DFT results

| compound | symmetry | functional | remark | bulk modulus [GPa] |
|---|---|---|---|---|
| rhombohedral IrPd3GeSi3 | R3 | PET-OMat-S (machine-learned potential) | - | 145 |
| rhombohedral Ag2PdBa | R-3m | PET-MAD-S 1.6 (machine-learned potential) | - | 50 |
| monoclinic Hg4ZnMgSe4Te2 | Cm | PBEsol | - | 48 |
| trigonal Y2Cu2GeSn | P3m1 | PET-OMAD-S (machine-learned potential) | - | 88 |
| La3YO4F4 | I4mm | SevenNet-l3i5+D3(BJ) (machine-learned potential) | - | 109 |
| Ga2AsPSe6Te2 | P1 | PBEsol | - | 23 |
| orthorhombic W3Ta | Immm | SevenNet-0 (machine-learned potential) | - | 302 |
| monoclinic Ca6SeTeS4 | C2 | PET-OMAD-S (machine-learned potential) | - | 54 |
| trigonal GeAl2ZrO6 | P-3m1 | MACE-MPA-0 (machine-learned potential) | doubtful: it relaxed to a cell whose proportions differ from the given one's by over 8% | 159 |
| Ba2SrTi3O9 | P3m1 | PBEsol | - | 133 |
| monoclinic Sc2LaCs3S6 | Cm | PET-MAD-S 1.6+D3(BJ) (machine-learned potential) | - | 47 |
| cubic PbIrNb | F-43m | PET-MAD-S 1.6 (machine-learned potential) | - | 163 |
| monoclinic Y2InScN4 | Cm | PBEsol | - | 175 |
| orthorhombic ZnHg2CdTe4 | Pmm2 | PBEsol | - | 43 |
| monoclinic ZrRb2F4Cl2 | C2/m | HSE06 | - | 14 |
| cubic RhTaGe | F-43m | PET-OMat-S (machine-learned potential) | - | 200 |
| Mg2HgZnS4 | P3m1 | PBEsol | - | 62 |
| MgAgPtZn | F-43m | MACE-MPA-0 (machine-learned potential) | - | 100 |
| BaCd2F6 | Immm | PBEsol | - | 86 |
| KAlS2 | C2/c | PET-OMAD-S (machine-learned potential) | - | 17 |
| cubic Al4Sb3As | Pm-3m | LDA | - | 74 |
| orthorhombic Al2ZnNiIr2Ta3 | Amm2 | PBEsol | - | 224 |
| Cu3AlNi2O6 | C2/m | PBEsol | doubtful: it relaxed to a cell whose proportions differ from the given one's by over 8% | 180 |
| monoclinic Tl2NaKCl4 | P2/m | MACE-MPA-0 (machine-learned potential) | - | 19 |
| orthorhombic MoV3Si2 | Cmmm | PET-OMAD-S (machine-learned potential) | - | 195 |
| rhombohedral WNb2B6 | R-3m | HISS | - | 318 |
| tetragonal AuVZr2N | P4/mmm | PBEsol | - | 191 |
| Sc3Ni2Cd | P4/mmm | HSE06 | - | 89 |
| tetragonal CrBa2O4 | I4/mmm | SevenNet-l3i5 (machine-learned potential) | - | 75 |
| orthorhombic AuRb4Br3 | Cmmm | PBEsol | - | 13 |
| orthorhombic TlAl2Mn3Ti6 | Cmmm | PET-OMat-S (machine-learned potential) | - | 131 |
| orthorhombic In4NSb2As | Pmm2 | PET-OMAD-S (machine-learned potential) | - | 55 |